We ran scalar-relativistic LDA on an isolated pair of neutral Li and B atoms (lowest electronic state found, relative to the separate atoms) (remark: not checked against measurements) and found that its energy relative to the separated atoms at R = 0.6 Å is 34.35 eV, its energy relative to the separated atoms at R = 0.7 Å is 21.92 eV, its energy relative to the separated atoms at R = 0.8 Å is 14.90 eV, its energy relative to the separated atoms at R = 0.9 Å is 10.46 eV, its energy relative to the separated atoms at R = 1 Å is 7.275 eV and its energy relative to the separated atoms at R = 1.1 Å is 4.837 eV. When lanthanum- and gallium-doped Pca2_1 Hf₀.₅Zr₀.₅O₂ with the two dopants on 3.12% and 3.12% of the cation sites respectively and 1.56% of the O sites vacant for charge compensation (unstressed, one Hf₁₅Zr₁₅LaGaO₆₃ SQS, uniform polarization inversion, SA-type oxygen displacement across the cation planes, Pbcm structure on the path) is calculated with HSE06 on r2SCAN+rVV10 geometries (remark: not checked against measurements), the polarization switching barrier is 164.5 meV per formula unit. We ran r2SCAN+rVV10//rev-vdW-DF2 on the surface reaction CH₂NC(ads) → CHNC(ads) + H(ads) on ScSi(010) with mixed Sc/Si termination (c < a < b) (remark: not checked against measurements; the program warned about an electronic state) and found that its reaction energy E_rxn, non-interacting separate adsorbates is 0.34 eV. When Ca₃Ir₄Ge₄ [I-43m, cubic] (after r2SCAN structural relaxation) is calculated with r2SCAN+SOC, the ρλ at constant λ is 33.1 ×10⁻¹⁶ Ω m². We ran TASK on r2SCAN geometries on heavily tungsten-doped In₂O₃ (Ia-3) with 6.25% indium-site substitution (1.9×10²¹ cm⁻³) (uncharged dopants in a regular array, each next to 6 oxygen atoms, r2SCAN lattice as before doping, point symmetry 2 at the dopant, SOC ignored) (remark: not checked against measurements) and found that its calculated E_C − E_V of the undoped host is 2.665 eV. When Ni on Mo's site in 2H-MoS2 [P63/mmc] is calculated with r2SCAN+rVV10, the unpaired electron number in the q = +1 state is 1 and the m_loc(Ni), q = +1, PAW-sphere projection is 0.07 μ_B. When the reaction Si-OH + HCl → Si-Cl + H2O of one molecule with one Si-OH bond in amorphous SiO₂ containing one OH for every six silicon atoms (simulated as Si₃₆O₇₅H₆) (cleavage of one 1.62 Å bond chosen for a low-lying transition state, between an attacked Si bonded to 4 O and a leaving O bonded to 1 H and 1 Si with a bond angle of 118°) is calculated with PBE0-D3(BJ) on r2SCAN+rVV10 geometries (remark: barely checked against measurements; the glass is a bond-switching model; probably about 0.2 eV too low, to judge by coupled cluster on molecules; a higher saddle may lie on the way), the ΔE‡ (relative to the separated gas molecule and glass) is 0.66 eV and the transition-state energy above the molecule's lowest state beside the bond is 1.20 eV. When a Mg-for-B substitution in BN [F-43m, cubic] (defect charge +1, spin moment 2 μ_B, concentration 1·10²⁰ cm⁻³, neglecting scattering by free electrons and holes) is calculated with HSE06 (partly with r2SCAN force constants) + T-matrix and Boltzmann transport (remark: the same calculation in r2SCAN missed its lab check on dopants that give free carriers; the defect's scattering is probably a little low; leaves out scattering by the defect's spin or reorientation; rough, as its spin state depends on the k-points), the mean inverse phonon lifetime at 3 THz from defect-induced force-constant changes alone is 0.40 ns⁻¹, the mean inverse phonon lifetime at 4 THz from defect-induced force-constant changes alone is 1.4 ns⁻¹, the mean inverse phonon lifetime at 6 THz from defect-induced force-constant changes alone is 9.5 ns⁻¹, the mean inverse phonon lifetime at 8 THz from defect-induced force-constant changes alone is 56 ns⁻¹, the mean inverse phonon lifetime at 12 THz from defect-induced force-constant changes alone is 230 ns⁻¹ and the mean inverse phonon lifetime at 16 THz from defect-induced force-constant changes alone is 130 ns⁻¹.